First-principles data

Rh2SnY (space group Fm-3m) was studied in r2SCAN, where its net moment equals 0.19 μB per atom.